| compound | space group | system | theory | result | observed |
|---|---|---|---|---|---|
| Ag2HgSnSe4 | I-4, tetragonal | - | optB86b-vdW | crystal density 6.25 g/cm3; E_hull (compound itself excluded from the hull) 30 meV atom⁻¹ | Ag2HgSnSe4 (orthorhombic, Pmn21): density 6.523 g/cm³ (calculated from X-ray cell) |
| ThSc2Co9 | R-3m, rhombohedral | (10-14) slab | r2SCAN | electron work function 3.5 eV | - |
| CsNiI3 | P6_3/mmc, hexagonal | - | r2SCAN | total magnetic moment per atom 0.0 Bohr magnetons per atom | - |
| Fe6SiB2 | Immm, orthorhombic | (011) slab | r2SCAN | γ_surf 2.4 J/m² | - |
| Li2SiO3 | Cmc2_1, orthorhombic | - | Boltzmann equation in r2SCAN | proportion of κ_L due to wave-like phonon tunnelling at 300 K (Boltzmann equation, r2SCAN) 3.45 %; κ_ph anisotropy ratio (max/min, 300 K, r2SCAN-BTE) 1.49; r2SCAN BTE phonon thermal conductivity κ_ph in the direction of poorest heat conduction at 300 K 10.99 W/mK; mean ratio of phonon line width to phonon frequency at 300 K (DFT-BTE, r2SCAN) 1.40 %; lattice thermal conductivity (κ_xx + κ_yy + κ_zz)/3 at 300 K (r2SCAN, BTE) 13.36 W/mK; direction-averaged κ_L (r2SCAN, 300 K, 20 nm grains) 5.35 W/mK | - |
| AgAlSeS | I2_12_12_1, orthorhombic | - | r2SCAN+rVV10 | formation energy from the elements -0.8 eV/atom | - |
| As2Se5 | Fdd2, orthorhombic | - | r2SCAN+rVV10 | crystal density 4.22 g/cm3; E_hull (compound itself excluded from the hull) 56 meV atom⁻¹; energy of cohesion 2.85 eV/atom | As2Se5 (amorphous, glass): density 4.53 g/cm³ |
| LaCd2Al3 | P6/mmm, hexagonal | - | r2SCAN | volume per atom 22 Å^3/atom | - |